Relaxed structures from a DFT study of V on W's site at the 1/2⟨111⟩ edge dislocation in W (Im-3m)

They can include metastable forms and reference structures, such as a clean host or a free molecule. Learned potentials proposed many of the starting structures, and made any amorphous part.

The defect in the dipole's cell (VW608), relaxed in PBEsol with the first 427 atoms held:
609
Lattice="39.8148 0 0 0.4843 31.2347 -2.5757 0 0 7.7272" pbc="T T T"
W 0.711 15.689 -1.291
W 3.355 15.82 -1.294
W 16.659 15.759 -1.286
W 6.01 15.929 -1.294
W 14.012 15.882 -1.284
W 8.679 15.984 -1.291
W 11.351 15.967 -1.287
W 0.592 20.234 -1.29
W 3.272 20.339 -1.292
W 16.762 20.297 -1.286
W 5.967 20.417 -1.292
W 11.377 20.444 -1.288
W 14.076 20.389 -1.286
W 8.672 20.455 -1.29
W 0.388 24.712 -1.285
W 3.152 24.807 -1.289
W 16.925 24.777 -1.291
W 5.909 24.88 -1.291
W 8.663 24.918 -1.29
W 11.415 24.911 -1.289
W 14.168 24.861 -1.289
W 22.781 28.905 -1.29
W 19.92 29.047 -1.291
W 37.164 28.962 -1.287
W 40.011 29.091 -1.287
W 3.028 29.21 -1.289
W 17.08 29.177 -1.29
W 5.849 29.31 -1.29
W 14.257 29.289 -1.29
W 8.653 29.368 -1.291
W 11.45 29.361 -1.29
W 5.374 9.097 -0.057
W 7.901 9.272 -0.063
W 0.574 0.068 -0.001
W 17.627 0.074 -0.002
W 3.426 0.197 -0.001
W 14.772 0.211 -0.003
W 6.273 0.311 -0.003
W 11.928 0.324 0
W 9.102 0.365 -0.002
W 26.237 4.12 -0.001
W 29.012 4.095 0
W 31.789 4.123 0.001
W 23.455 4.192 0
W 34.573 4.195 0
W 20.657 4.295 0.002
W 37.372 4.295 -0.003
W 0.37 4.408 -0.006
W 17.84 4.415 0.005
W 3.21 4.536 -0.01
W 14.991 4.553 0.006
W 6.105 4.687 -0.01
W 12.079 4.715 -0.001
W 9.093 4.819 0
W 23.569 8.638 -0.002
W 26.292 8.576 -0.002
W 29.019 8.553 -0.001
W 31.748 8.574 0.001
W 34.474 8.634 0.002
W 20.855 8.729 0.001
W 37.193 8.722 -0.002
W 18.154 8.838 0.008
W 39.901 8.827 -0.008
W 2.76 8.949 -0.023
W 15.489 8.968 0.026
W 10.375 9.293 0.041
W 18.364 13.384 -0.001
W 39.701 13.363 0
W 2.523 13.502 -0.004
W 15.731 13.528 0.002
W 5.157 13.643 -0.005
W 7.801 13.742 -0.004
W 13.098 13.666 0.002
W 10.452 13.753 0
W 2.43 18.047 -0.005
W 5.097 18.148 -0.005
W 15.82 18.071 0.002
W 7.779 18.21 -0.003
W 10.468 18.217 0
W 13.151 18.166 0.002
W 2.308 22.552 -0.002
W 5.031 22.632 -0.004
W 15.933 22.578 -0.001
W 7.758 22.681 -0.003
W 10.486 22.687 -0.001
W 13.212 22.651 0
W 18.875 26.91 -0.005
W 39.164 26.873 0.003
W 2.158 26.983 0
W 16.072 27.02 -0.002
W 4.952 27.076 -0.002
W 7.733 27.134 -0.003
W 10.508 27.145 -0.002
W 13.285 27.104 -0.001
W 27.611 30.897 -0.001
W 30.434 30.887 0.001
W 24.773 30.992 0
W 33.269 30.965 0
W 21.919 31.124 0
W 36.119 31.087 -0.002
W 38.972 31.217 -0.001
W 12.895 9.13 0.063
W 7.845 6.914 1.249
W 25.276 1.925 1.288
W 28.078 1.872 1.288
W 30.875 1.887 1.288
W 22.458 2.027 1.288
W 33.685 1.962 1.288
W 36.509 2.071 1.286
W 19.623 2.152 1.289
W 39.346 2.193 1.285
W 2.385 2.325 1.284
W 16.77 2.29 1.288
W 13.895 2.44 1.286
W 5.261 2.468 1.286
W 8.141 2.579 1.282
W 11.014 2.568 1.288
W 28.098 6.325 1.287
W 30.85 6.332 1.288
W 22.591 6.436 1.289
W 25.346 6.362 1.287
W 33.605 6.383 1.288
W 19.829 6.534 1.292
W 36.365 6.465 1.286
W 17.058 6.646 1.3
W 39.13 6.564 1.281
W 2.091 6.674 1.271
W 4.908 6.789 1.259
W 14.248 6.765 1.31
W 11.331 6.902 1.325
W 36.219 10.936 1.29
W 20.054 11.022 1.287
W 38.894 11.047 1.287
W 17.401 11.149 1.293
W 1.731 11.175 1.279
W 4.355 11.326 1.27
W 14.775 11.3 1.302
W 6.958 11.479 1.267
W 9.565 11.543 1.288
W 12.173 11.461 1.306
W 1.592 15.734 1.284
W 17.539 15.714 1.289
W 14.896 15.844 1.292
W 4.239 15.86 1.281
W 12.24 15.945 1.29
W 6.899 15.955 1.283
W 9.57 15.986 1.287
W 1.483 20.271 1.284
W 17.653 20.261 1.288
W 4.169 20.369 1.283
W 6.868 20.435 1.285
W 12.278 20.431 1.289
W 14.973 20.361 1.29
W 9.574 20.457 1.287
W 1.309 24.746 1.289
W 17.845 24.745 1.283
W 4.072 24.835 1.286
W 15.086 24.836 1.286
W 6.828 24.898 1.285
W 9.58 24.921 1.286
W 12.332 24.899 1.287
W 35.253 28.87 1.289
W 20.871 29.001 1.285
W 38.115 29.006 1.289
W 1.141 29.131 1.288
W 18.025 29.135 1.285
W 3.97 29.246 1.286
W 6.786 29.336 1.285
W 12.383 29.343 1.285
W 15.196 29.255 1.286
W 9.586 29.374 1.285
W 3.644 8.994 2.544
W 6.228 9.16 2.504
W 8.746 9.3 2.54
W 18.579 0.028 2.575
W 1.525 0.112 2.575
W 4.377 0.238 2.574
W 15.724 0.166 2.573
W 7.218 0.338 2.571
W 12.874 0.291 2.574
W 10.042 0.362 2.574
W 27.163 4.106 2.575
W 29.937 4.099 2.576
W 32.716 4.143 2.576
W 24.384 4.164 2.575
W 35.505 4.226 2.575
W 21.591 4.258 2.577
W 38.308 4.331 2.572
W 1.313 4.449 2.568
W 18.781 4.373 2.579
W 15.946 4.505 2.583
W 4.167 4.583 2.566
W 7.089 4.737 2.574
W 13.058 4.661 2.581
W 10.076 4.81 2.566
W 24.476 8.614 2.573
W 27.2 8.563 2.574
W 29.928 8.555 2.576
W 32.656 8.59 2.577
W 21.758 8.696 2.575
W 35.381 8.661 2.577
W 19.052 8.8 2.581
W 38.098 8.755 2.572
W 0.982 8.865 2.564
W 16.375 8.921 2.593
W 13.754 9.07 2.625
W 11.222 9.255 2.642
W 19.244 13.339 2.574
W 37.936 13.276 2.577
W 0.766 13.408 2.574
W 16.608 13.479 2.577
W 3.401 13.55 2.571
W 13.976 13.623 2.578
W 6.037 13.683 2.571
W 11.336 13.732 2.577
W 8.685 13.758 2.573
W 0.66 17.966 2.572
W 16.705 18.033 2.577
W 3.317 18.084 2.57
W 14.043 18.138 2.578
W 5.99 18.174 2.571
W 8.675 18.219 2.573
W 11.364 18.205 2.576
W 0.498 22.487 2.577
W 16.838 22.548 2.574
W 3.215 22.581 2.572
W 14.12 22.63 2.576
W 5.939 22.653 2.572
W 8.667 22.688 2.573
W 11.395 22.68 2.575
W 19.814 26.871 2.57
W 40.102 26.911 2.577
W 3.09 27.016 2.574
W 17.005 26.986 2.572
W 5.88 27.1 2.573
W 8.658 27.144 2.573
W 11.433 27.137 2.574
W 14.212 27.08 2.574
W 28.553 30.881 2.576
W 31.377 30.904 2.578
W 25.72 30.953 2.575
W 34.218 31.004 2.575
W 22.871 31.078 2.576
W 37.07 31.13 2.574
W 20.015 31.216 2.575
W 3.022 6.712 3.841
W 5.87 6.835 3.829
W 5.223 11.382 3.842
W 7.826 11.514 3.846
W 26.212 1.9 3.864
W 29.01 1.869 3.864
W 31.81 1.906 3.864
W 23.399 1.989 3.863
W 34.625 1.996 3.863
W 20.57 2.109 3.864
W 37.454 2.111 3.861
W 0.48 2.236 3.86
W 17.724 2.243 3.864
W 3.342 2.372 3.86
W 14.856 2.39 3.862
W 6.223 2.512 3.862
W 11.973 2.532 3.86
W 9.099 2.584 3.859
W 26.263 6.345 3.862
W 29.015 6.322 3.863
W 31.768 6.345 3.864
W 23.51 6.408 3.863
W 34.524 6.407 3.863
W 20.75 6.499 3.866
W 37.286 6.497 3.86
W 0.238 6.599 3.854
W 17.984 6.607 3.872
W 15.193 6.724 3.884
W 8.96 6.919 3.85
W 12.319 6.864 3.899
W 20.943 10.983 3.861
W 37.113 10.971 3.865
W 18.283 11.105 3.866
W 39.78 11.088 3.86
W 2.609 11.222 3.852
W 15.648 11.246 3.874
W 13.041 11.413 3.883
W 10.437 11.53 3.874
W 39.646 15.643 3.862
W 18.419 15.668 3.863
W 2.473 15.778 3.858
W 15.778 15.802 3.867
W 5.124 15.897 3.857
W 13.127 15.916 3.867
W 7.788 15.974 3.86
W 10.46 15.981 3.864
W 2.377 20.306 3.859
W 15.868 20.331 3.865
W 5.068 20.395 3.859
W 7.77 20.447 3.861
W 13.178 20.412 3.865
W 10.476 20.453 3.863
W 18.767 24.71 3.857
W 39.28 24.678 3.868
W 2.231 24.778 3.863
W 16.005 24.808 3.861
W 4.99 24.859 3.861
W 7.746 24.911 3.861
W 10.498 24.919 3.862
W 13.25 24.882 3.862
W 36.209 28.917 3.865
W 21.824 28.954 3.861
W 39.063 29.049 3.864
W 18.971 29.092 3.86
W 2.086 29.171 3.863
W 16.137 29.217 3.861
W 4.91 29.28 3.861
W 13.319 29.319 3.861
W 7.72 29.356 3.861
W 10.518 29.371 3.861
W 16.676 0.12 5.149
W 5.325 0.277 5.149
W 13.822 0.253 5.149
W 8.161 0.356 5.148
W 36.438 4.259 5.149
W 39.246 4.369 5.146
W 2.259 4.491 5.142
W 5.133 4.634 5.141
W 11.078 4.768 5.137
W 25.384 8.593 5.149
W 39.001 8.79 5.146
W 1.873 8.905 5.135
W 4.513 9.043 5.108
W 7.064 9.223 5.073
W 20.125 13.295 5.148
W 1.645 13.455 5.149
W 4.278 13.598 5.146
W 6.918 13.717 5.147
W 1.544 18.008 5.147
W 4.206 18.118 5.146
W 6.884 18.195 5.147
W 17.742 22.515 5.148
W 4.122 22.608 5.147
W 6.848 22.669 5.148
W 17.939 26.949 5.147
W 6.806 27.119 5.148
W 9.583 27.148 5.149
W 15.141 27.052 5.149
W 39.438 0.025 5.15
W 2.475 0.155 5.151
W 10.984 0.347 5.151
W 25.311 4.14 5.151
W 28.088 4.098 5.151
W 30.863 4.108 5.152
W 22.524 4.224 5.152
W 33.644 4.167 5.151
W 19.72 4.334 5.154
W 16.896 4.459 5.158
W 14.028 4.606 5.156
W 8.095 4.783 5.159
W 28.11 8.556 5.15
W 30.838 8.562 5.152
W 33.565 8.611 5.153
W 22.663 8.666 5.15
W 36.287 8.69 5.151
W 19.952 8.763 5.154
W 17.263 8.878 5.163
W 14.616 9.017 5.187
W 12.057 9.2 5.225
W 9.556 9.3 5.156
W 38.819 13.319 5.152
W 17.486 13.431 5.151
W 14.854 13.577 5.154
W 12.218 13.703 5.154
W 9.568 13.762 5.15
W 17.589 17.992 5.153
W 14.932 18.106 5.154
W 9.572 18.221 5.15
W 12.259 18.189 5.153
W 1.403 22.52 5.151
W 15.027 22.606 5.151
W 9.577 22.69 5.15
W 12.304 22.668 5.151
W 38.225 26.834 5.155
W 1.223 26.947 5.152
W 4.022 27.047 5.15
W 12.358 27.123 5.15
W 26.667 30.92 5.15
W 29.493 30.878 5.151
W 32.322 30.931 5.152
W 23.822 31.034 5.152
W 35.168 31.045 5.15
W 20.968 31.17 5.151
W 38.021 31.173 5.15
W 27.145 1.883 6.44
W 29.943 1.875 6.44
W 32.746 1.932 6.439
W 24.338 1.955 6.439
W 35.567 2.032 6.438
W 21.515 2.067 6.44
W 18.675 2.197 6.44
W 38.399 2.151 6.436
W 1.431 2.28 6.436
W 15.814 2.339 6.439
W 4.301 2.42 6.437
W 12.933 2.49 6.436
W 7.182 2.55 6.436
W 10.057 2.582 6.439
W 27.181 6.332 6.438
W 29.933 6.325 6.439
W 24.428 6.383 6.439
W 32.686 6.362 6.44
W 35.444 6.435 6.438
W 21.671 6.467 6.441
W 38.208 6.53 6.435
W 1.163 6.636 6.426
W 18.907 6.569 6.446
W 3.961 6.749 6.413
W 6.849 6.882 6.393
W 21.835 10.947 6.436
W 38.005 11.008 6.439
W 0.849 11.131 6.433
W 19.167 11.063 6.44
W 16.523 11.196 6.447
W 3.483 11.273 6.424
W 6.089 11.435 6.417
W 8.694 11.537 6.429
W 16.128 6.685 6.456
W 13.293 6.811 6.466
W 10.273 6.922 6.451
W 13.906 11.357 6.457
W 11.304 11.501 6.455
W 19.299 15.622 -1.289
W 27.301 19.741 -1.307
W 29.897 19.705 -1.295
W 32.499 19.808 -1.272
W 24.698 19.887 -1.307
W 22.079 20.048 -1.298
W 35.107 19.97 -1.277
W 37.744 20.111 -1.284
W 19.432 20.181 -1.29
W 28.313 24.302 -1.31
W 25.303 24.431 -1.317
W 34.633 24.492 -1.264
W 22.469 24.557 -1.306
W 37.432 24.605 -1.277
W 19.69 24.673 -1.296
W 28.538 28.658 -1.289
W 31.411 28.691 -1.286
W 25.664 28.752 -1.286
W 34.294 28.822 -1.287
W 31.746 24.357 -1.245
W 26.543 22.042 -0.077
W 29.024 13.027 -0.001
W 23.665 13.139 -0.005
W 26.339 13.058 -0.004
W 31.711 13.051 0.002
W 34.389 13.126 0.003
W 37.051 13.235 0.002
W 21.008 13.253 -0.003
W 26.382 17.542 -0.004
W 29.028 17.485 -0.001
W 31.675 17.528 0.002
W 34.314 17.646 0.003
W 23.746 17.669 -0.005
W 21.114 17.814 -0.002
W 36.949 17.788 0.001
W 18.473 17.949 0.001
W 39.591 17.923 -0.003
W 29.038 21.937 -0.007
W 23.984 22.226 -0.037
W 34.078 22.199 0.04
W 36.72 22.336 0.014
W 21.336 22.365 -0.014
W 18.646 22.48 -0.005
W 39.409 22.451 0.004
W 27.522 26.468 0.011
W 30.498 26.453 -0.008
W 24.568 26.637 -0.007
W 33.462 26.607 0.008
W 21.7 26.784 -0.008
W 36.336 26.75 0.008
W 31.527 22.019 0.077
W 25.418 10.832 1.284
W 28.12 10.791 1.286
W 30.826 10.797 1.288
W 33.528 10.848 1.29
W 22.728 10.914 1.284
W 25.471 15.33 1.281
W 28.136 15.267 1.285
W 30.805 15.277 1.293
W 33.47 15.349 1.293
W 22.82 15.443 1.282
W 36.121 15.466 1.291
W 20.179 15.577 1.286
W 38.765 15.599 1.288
W 28.164 19.712 1.291
W 30.761 19.727 1.304
W 25.563 19.83 1.271
W 33.365 19.862 1.306
W 22.954 19.997 1.276
W 35.982 20.02 1.298
W 20.316 20.139 1.284
W 38.629 20.154 1.289
W 29.654 24.305 1.308
W 26.278 24.377 1.25
W 32.726 24.407 1.32
W 23.405 24.518 1.266
W 35.572 24.529 1.308
W 20.613 24.636 1.277
W 38.356 24.642 1.296
W 26.624 28.71 1.288
W 29.496 28.655 1.291
W 32.371 28.729 1.287
W 23.74 28.854 1.287
W 27.378 21.98 2.509
W 24.849 22.172 2.526
W 27.233 13.04 2.572
W 29.92 13.028 2.576
W 24.554 13.107 2.571
W 32.605 13.071 2.578
W 21.892 13.212 2.572
W 35.278 13.159 2.579
W 27.268 17.519 2.576
W 29.904 17.503 2.585
W 24.625 17.621 2.571
W 32.552 17.564 2.579
W 35.19 17.694 2.579
W 21.993 17.766 2.573
W 37.828 17.834 2.575
W 19.354 17.905 2.576
W 29.842 21.913 2.626
W 32.355 22.082 2.644
W 34.945 22.247 2.605
W 22.226 22.321 2.557
W 19.546 22.443 2.569
W 37.61 22.376 2.586
W 28.521 26.425 2.583
W 31.506 26.503 2.578
W 25.539 26.581 2.568
W 22.65 26.738 2.567
W 34.427 26.658 2.584
W 37.282 26.793 2.582
W 26.457 19.778 3.845
W 23.838 19.944 3.849
W 27.263 24.335 3.825
W 24.349 24.477 3.84
W 21.539 24.597 3.849
W 26.318 10.814 3.861
W 29.022 10.788 3.862
W 31.727 10.809 3.865
W 23.624 10.883 3.859
W 34.426 10.875 3.866
W 26.359 15.302 3.858
W 29.026 15.263 3.862
W 31.695 15.292 3.867
W 23.703 15.402 3.858
W 34.355 15.385 3.868
W 21.059 15.532 3.86
W 37.003 15.51 3.865
V 29.03 19.697 3.861
W 31.604 19.76 3.88
W 34.224 19.916 3.879
W 21.202 20.094 3.857
W 36.859 20.067 3.87
W 18.545 20.222 3.863
W 39.515 20.194 3.863
W 30.752 24.323 3.9
W 33.685 24.452 3.89
W 36.504 24.567 3.879
W 27.582 28.673 3.861
W 30.453 28.661 3.869
W 24.701 28.803 3.863
W 33.333 28.774 3.864
W 28.128 13.03 5.149
W 25.446 13.081 5.147
W 22.777 13.174 5.147
W 28.152 17.508 5.14
W 30.789 17.509 5.149
W 25.507 17.581 5.146
W 22.871 17.718 5.147
W 38.709 17.879 5.15
W 28.228 21.922 5.092
W 25.713 22.112 5.087
W 23.114 22.275 5.124
W 20.445 22.404 5.142
W 26.517 26.525 5.15
W 23.605 26.69 5.143
W 20.756 26.828 5.145
W 30.816 13.035 5.153
W 33.498 13.096 5.154
W 36.166 13.196 5.154
W 33.434 17.601 5.154
W 36.069 17.742 5.153
W 20.235 17.86 5.151
W 30.689 21.963 5.212
W 33.215 22.145 5.205
W 35.831 22.292 5.171
W 38.508 22.414 5.158
W 29.501 26.416 5.15
W 32.489 26.554 5.161
W 35.384 26.706 5.16
W 27.219 10.801 6.437
W 29.924 10.79 6.439
W 32.628 10.827 6.441
W 24.52 10.856 6.435
W 35.323 10.904 6.442
W 27.249 15.284 6.433
W 29.917 15.263 6.44
W 32.584 15.317 6.444
W 24.587 15.365 6.433
W 35.239 15.424 6.443
W 21.939 15.487 6.434
W 37.884 15.554 6.44
